At the r²SCAN+rVV10 level, a Ru atom (in O2Ru; bonded to 2 O, and to 2 Ru of the surface) of reacted RuO4 (split into O2Ru (on Ru) and 2 × O (on Ru)) on bare Ru(0001) (coverage 0.99 per nm²) (remark: other products may be lower) shows a shortest Ru–O bond length of 1.67 Å, a distance from Ru to its farthest bonded O neighbor of 1.80 Å, a Ru–Ru(surface) bond distance of 2.50 Å and a vertical distance above the highest heavy atom of the adsorbate-free surface of 2.2 Å.